| Crystal | Symmetry | Case | Method | Remark | Result | lab value |
|---|---|---|---|---|---|---|
| Ga3P2As | C222 | - | MACE-MPA-0 (machine-learned potential) | - | energy relative to the I-4m2 ordering -2.159 meV atom⁻¹ | - |
| Ni2GeO4 | Fd-3m | (001)-plane biaxial strain: -0.75% | PBEsol0 | - | computed band gap 4.39 eV | - |
| chalcopyrite CuGaSe2 | - | pressurized to 3 GPa | HSE06 | - | computed minimum direct band gap 1.340 eV | CuGaSe2 (chalcopyrite, I-42d) at ambient pressure: band gap = 1.73 eV (low temperature) |
| PbHgSSe | P3m1 | - | LAK | - | computed minimum direct band gap 0.886 eV | - |
| ordered Si0.5Ge0.5 | I-4m2 | (001)-plane biaxial strain: -0.8% | Tersoff (force field) | - | mean atomic volume 21.1 Å^3/atom | - |
| Cd4Te3Se | P-43m | -3% biaxial strain in the (111) plane | LDA | without LO-TO splitting | top zone-centre optical mode 187 cm⁻¹ | - |
| SnGe4Si | Imm2 | - | HSE06 | - | computed minimum direct band gap 0.547 eV | - |
| Bi2S3 | - | two-dimensional structure, lattice parameters set to Bi2Se3 values | PET-OMat-S (machine-learned potential) | - | frequency of the lowest Γ-point optical mode (negative values denote imaginary frequencies) 35.08 cm⁻¹ | - |
| Mn3ISn2N | R3m | - | PBEsol | - | mean atomic volume 16.1 Å^3/atom | - |
| BaCaSb4 | Pm | - | PET-OMat-S (machine-learned potential) | - | mean atomic volume 33.0 Å^3/atom | - |
| rock-salt SnAs | Fm-3m | +3.6% shear strain between [110] and [001] | r2SCAN | doubtful: the k-mesh, or the interpolation on it, may be too coarse | E_strain 3.341 meV atom⁻¹; shear stress 1.269 GPa | - |
| LaYGa2O6 | P4/mmm | pressurized to 2 GPa | r2SCAN | - | mean atomic volume 11.2 Å^3/atom | - |
| ordered Sn0.25Si0.75 | R3m | - | GFN1-xTB (tight binding) | - | mean atomic volume 24.1 Å^3/atom | - |
| CsKS | F-43m | - | HSE06@PBE | - | computed band gap 3.02 eV | - |
| Rb2KAsF6 | Fm-3m | sheared by +2.25% between the [001] and [110] axes | MS2 | doubtful | harmonic mean of the directional hole effective masses 2.034 m_e | - |
| ordered Ge0.5Si4.5C | P3m1 | (0001)-plane biaxial strain: +0.75% | optB86b-vdW | - | computed band gap 0.00 eV | - |
| WMoGeSi3 | Amm2 | +1% biaxial strain in the (100) plane | PET-OMat-S (machine-learned potential) | - | mean atomic volume 14.3 Å^3/atom | - |
| TaW2N3 | P-6m2 | +2% axial strain along [0001] at fixed cross-section | PBEsol | - | electronic DOS in a window of about ±0.4 eV centered on the Fermi energy 0.394 states/eV per atom; E_strain 9.613 meV atom⁻¹; uniaxial tensile stress (negative in compression) 14.82 GPa | - |
| InGa2P2Sb | Imm2 | - | PBE | - | mean atomic volume 25.6 Å^3/atom | - |
| Pb2CO3Br2 | P4/mbm | pressurized to 5 GPa | HSE06@PBE | - | computed band gap 3.68 eV | - |
| Ca2CuFeO4 | P4/mmm | (001)-plane biaxial strain: +1.2% | SevenNet-l3i5 (machine-learned potential) | - | mean atomic volume 12.7 Å^3/atom | - |
| NiAs2O6 | P-31m | - | PET-OMat-S (machine-learned potential) | - | bulk elastic modulus 144 GPa | - |
| CuInSn | I4mm | - | PW91 | doubtful | electronic DOS in a window of about ±0.2 eV centered on the Fermi energy 0.500 states/eV per atom; mean Fermi speed 9.242 10⁵ m/s | - |
| PbCdSSe | P4/mmm | - | AM05 | - | electronic DOS in a window of about ±0.2 eV centered on the Fermi energy 0.151 states/eV per atom; mean Fermi speed 6.653 10⁵ m/s | - |